Simulation summary

ordered Ga0.5Al0.5Te (Cmc21) / r2SCAN+rVV10 / energy of formation -0.43 eV/atom